Relaxed structures from a DFT study of Zr on Ga's site next to interstitial O in Ga2O3 (C2/m); on the Ga site with 6 O at a mean 2.00 Å

They can include metastable forms, forms that only their symmetry keeps from distorting, and reference structures, such as a clean host or a free molecule. Many lattices were held, and may come from another functional. Learned potentials proposed many of the starting structures, and made any amorphous part.

A supercell with the defect (67 Ga, 103 O and 1 Zr atoms, net moment 1 μB), relaxed in HSE06:
171
Lattice="-3.3507 -4.5598 -11.2842 -1.3888 -12.1593 5.641 -10.8679 6.0797 -5.6454" pbc="T T T"
Ga -13.471 1.524 -15.252
O -13.071 -4.546 -13.499
O -13.065 -1.518 -13.491
O -13.067 1.524 -13.466
Ga -10.162 -3.052 -12.945
Ga -10.165 -0.015 -12.941
O -9.177 -1.537 -12.651
O -9.178 -4.569 -12.649
Ga -13.429 -6.057 -12.362
Ga -13.419 -3.031 -12.336
Ga -13.414 0.001 -12.328
O -11.523 -6.045 -11.661
O -11.51 -3.025 -11.657
O -11.52 -0.007 -11.651
O -5.37 -4.556 -11.639
O -13.659 -7.556 -10.986
O -7.404 -6.061 -10.93
O -13.569 -4.537 -10.926
O -7.425 -3.032 -10.913
O -13.575 -1.517 -10.93
Ga -11.654 -4.47 -10.267
Ga -5.521 -6.076 -10.239
Ga -5.536 -3.043 -10.228
Ga -11.677 -1.481 -10.246
Ga -11.693 1.535 -10.223
Zr -11.72 -7.641 -10.098
O -9.648 -7.562 -9.938
O -3.615 -6.066 -9.905
O -9.738 -4.541 -9.919
O -9.763 -1.504 -9.914
O -9.784 1.521 -9.871
Ga -8.799 -9.184 -9.634
Ga -8.701 -6.034 -9.616
Ga -8.767 -3.015 -9.621
Ga -8.777 0.013 -9.617
O -11.974 -12.223 -9.09
O -11.301 -9.414 -9.142
O -5.894 -7.594 -9.084
O -5.9 -4.565 -9.08
O -12.009 -2.989 -9.087
O -5.856 -1.519 -9.068
O -12.03 0.015 -9.078
O -11.989 -5.904 -9.037
O -12.035 3.041 -9.047
O -12.943 -8.339 -8.562
O -8.358 -9.149 -7.859
O -8.327 -12.18 -7.836
O -8.313 -6.073 -7.837
O -8.314 -3.034 -7.849
O -8.308 0.003 -7.846
Ga -5.431 -13.678 -7.302
Ga -5.462 -10.633 -7.316
Ga -11.623 -9.126 -7.276
Ga -5.445 -7.601 -7.311
Ga -5.455 -4.574 -7.305
Ga -11.551 -3.028 -7.316
Ga -5.41 -1.51 -7.288
Ga -11.561 0.005 -7.31
Ga -11.56 3.038 -7.288
Ga -11.575 -6.049 -7.242
O -10.596 -7.592 -7.056
O -4.463 -12.143 -7.045
O -4.462 -9.121 -7.021
O -4.457 -6.086 -7.019
O -10.566 -4.541 -6.994
O -4.493 -3.065 -6.959
O -10.567 -1.509 -7.021
O -10.573 1.519 -7.001
O -10.572 4.56 -7.002
O -10.61 -10.657 -6.916
Ga -8.656 -13.693 -6.674
Ga -8.694 -10.65 -6.683
Ga -8.688 -7.612 -6.709
Ga -8.665 -4.555 -6.688
Ga -2.577 -3.036 -6.654
Ga -8.657 -1.517 -6.694
Ga -8.67 1.516 -6.689
O -6.763 -13.683 -6
O -6.793 -10.635 -6.013
O -6.793 -7.611 -6.026
O -12.937 -6.09 -5.998
O -6.791 -4.573 -6.008
O -12.884 -3.063 -6.018
O -6.776 -1.525 -5.999
O -6.794 1.527 -5.994
O -12.943 -9.132 -5.947
O -8.823 -12.167 -5.268
O -8.847 -9.116 -5.288
O -8.848 -6.093 -5.292
O -2.719 -4.57 -5.265
O -8.833 -3.038 -5.29
O -8.832 -0.003 -5.281
O -8.826 3.043 -5.276
O -2.722 -1.52 -5.222
Ga -6.939 -12.155 -4.592
Ga -6.95 -9.121 -4.617
Ga -13.098 -7.606 -4.57
Ga -6.955 -6.088 -4.619
Ga -6.949 -3.045 -4.607
Ga -6.947 -0.029 -4.595
Ga -6.931 2.972 -4.584
O -5.015 -15.222 -4.272
O -5.032 -12.14 -4.293
O -5.038 -9.114 -4.276
O -11.173 -7.606 -4.285
O -5.044 -6.086 -4.286
O -11.157 -4.567 -4.268
O -11.15 -1.52 -4.28
O -11.16 1.524 -4.269
O -5.052 -3.058 -4.239
O -5.047 -0.03 -4.228
Ga -4.081 -13.683 -3.954
Ga -4.044 -10.629 -3.982
Ga -10.178 -9.12 -3.984
Ga -4.047 -7.597 -3.99
Ga -10.177 -6.094 -3.993
Ga -4.054 -4.574 -3.973
Ga -10.167 -3.044 -3.996
Ga -10.171 0.005 -3.989
Ga -10.167 3.041 -3.979
Ga -4.059 -1.548 -3.943
O -7.299 -7.603 -3.461
O -7.314 -4.567 -3.466
O -7.296 -10.627 -3.444
O -7.303 -1.536 -3.433
O -7.293 1.482 -3.426
O -3.604 -10.633 -2.201
O -9.716 -9.127 -2.211
O -3.572 -7.592 -2.222
O -9.728 -6.105 -2.218
O -3.573 -4.558 -2.207
O -9.719 -3.033 -2.222
O -3.574 -1.531 -2.185
O -3.568 1.504 -2.192
O -3.947 -13.604 -2.121
Ga -6.862 -10.602 -1.668
Ga -6.793 -7.593 -1.707
Ga -6.812 -4.556 -1.715
Ga -6.826 -1.518 -1.667
O -5.814 -6.07 -1.458
O -5.83 -9.11 -1.381
O -11.96 -4.563 -1.382
O -5.838 -3.039 -1.38
O -5.913 -12.105 -1.294
Ga -3.908 -9.108 -1.065
Ga -10.057 -7.619 -1.053
Ga -3.915 -6.076 -1.052
Ga -10.056 -4.576 -1.099
Ga -3.997 -12.106 -0.984
Ga -3.921 -3.05 -1.035
Ga -3.911 -0.009 -1.036
O -8.146 -7.643 -0.415
O -2.026 -6.082 -0.368
O -8.168 -4.578 -0.441
O -2.025 -3.041 -0.349
O -4.037 -7.647 0.336
O -4.093 -10.643 0.384
O -10.153 -6.068 0.388
O -4.083 -4.564 0.35
Ga -8.204 -6.256 0.943
Ga -2.179 -7.604 1.035
Ga -2.205 -4.558 1.045
Ga -2.2 -10.64 1.056
O -6.252 -6.211 1.174
O -6.401 -9.17 1.372
Ga -5.431 -10.687 1.682
Ga -5.343 -7.695 1.659
O -2.54 -12.155 2.218
O -2.54 -9.119 2.205
O -2.556 -6.083 2.191
Ga -2.081 -12.16 3.987
